{"compound": "tetragonal Ta4Pd", "space_group": "I4/m, No. 87", "method": "SevenNet-0 (machine-learned potential)", "remark": "doubtful: it relaxed to a cell whose proportions differ from the given one's by over 8%", "formation energy [eV per atom]": -0.2}
{"compound": "orthorhombic calcium metaborate (CaB2O4)", "space_group": "Cccm, No. 66", "method": "MS-PBEl", "formation energy [eV per atom]": -2.6, "measured": "CaB2O4 (Pbcn): formation enthalpy -3.075 eV/atom (298 K)"}
{"compound": "cubic TaIr7", "space_group": "Fm-3m, No. 225", "method": "MS2", "remark": "doubtful: it includes the strain energy of another functional's geometry", "formation energy [eV per atom]": -0.3}
{"compound": "Lu2PN2", "space_group": "I4/mmm", "method": "MACE-MPA-0 (machine-learned potential)", "formation energy [eV per atom]": -0.8}
{"compound": "trigonal Na2BeGeP2", "space_group": "P3m1, No. 156", "method": "SevenNet-l3i5 (machine-learned potential)", "formation energy [eV per atom]": -0.4}
{"compound": "CsHgAlF6", "space_group": "P312", "method": "PET-MAD-S 1.6 (machine-learned potential)", "formation energy [eV per atom]": -3.0}
{"compound": "orthorhombic Cu2Ag3Sn", "space_group": "Cmmm, No. 65", "method": "DFT (PBEsol)", "formation energy [eV per atom]": 0.1}
{"compound": "orthorhombic ScTaPd6", "space_group": "Amm2, No. 38", "method": "DFT (r2SCAN)", "formation energy [eV per atom]": -0.7}
{"compound": "TaTiPt2", "space_group": "P4/mmm", "method": "PET-OMat-S (machine-learned potential)", "formation energy [eV per atom]": -0.7}
{"compound": "1T-tin diselenide", "method": "DFT (LDA)", "remark": "doubtful: it relaxed to a cell whose proportions differ from the given one's by over 8%", "formation energy [eV per atom]": -0.4, "measured": "formation enthalpy -124.7 kJ/mol (298 K)"}
{"compound": "cubic Tl2SnF6", "space_group": "Fm-3m, No. 225", "method": "DFT (r2SCAN)", "formation energy [eV per atom]": -2.4}
{"compound": "rhombohedral CdMn3Se2Te2", "space_group": "R3m, No. 160", "method": "MACE-MPA-0 (machine-learned potential)", "remark": "not the ground state", "formation energy [eV per atom]": -0.3}
{"compound": "Mn2V3GaS8", "space_group": "R-3m", "method": "hybrid DFT (HSE06)", "remark": "not the ground state", "formation energy [eV per atom]": -1.2}
{"compound": "Pb3SnS4", "space_group": "C2/c", "method": "DFT (r2SCAN)", "formation energy [eV per atom]": -0.6}
{"compound": "rhombohedral H4PbPCl3", "space_group": "R3, No. 146", "method": "SCAN+rVV10", "formation energy [eV per atom]": -0.6}
{"compound": "tetragonal Pd4Cu3Sn", "space_group": "I4/mmm, No. 139", "method": "DFT (PBEsol)", "formation energy [eV per atom]": -0.3}
{"compound": "rhombohedral ordered Sn0.6Si0.4", "space_group": "R3m, No. 160", "method": "r2SCAN+rVV10", "remark": "doubtful: it includes the strain energy of another functional's geometry", "formation energy [eV per atom]": 0.1}
{"compound": "monoclinic BeAg2SiS4", "space_group": "C2, No. 5", "system": "ordered, space group C2", "method": "hybrid DFT (HSE06)", "formation energy [eV per atom]": -0.5}
{"compound": "tetragonal Y2Au5P2", "space_group": "P4/mmm, No. 123", "method": "r2SCAN+rVV10", "formation energy [eV per atom]": -0.5}
{"compound": "rhombohedral MgAl2SiO6", "space_group": "R-3, No. 148", "method": "DFT (r2SCAN)", "formation energy [eV per atom]": -3.1}
{"compound": "orthorhombic PdCoAuIn", "space_group": "Pmmm, No. 47", "method": "vdW-DF-cx", "formation energy [eV per atom]": 0.0}
{"compound": "trigonal TePCl", "space_group": "P3m1, No. 156", "method": "r2SCAN+D3(BJ)", "formation energy [eV per atom]": -0.2}
{"compound": "tetragonal Pt8Li", "space_group": "I4/mmm, No. 139", "method": "MACE-MPA-0 (machine-learned potential)", "formation energy [eV per atom]": -0.2}
{"compound": "orthorhombic Rh5NiAl6", "space_group": "Cmmm, No. 65", "method": "DFT (r2SCAN)", "formation energy [eV per atom]": -1.1}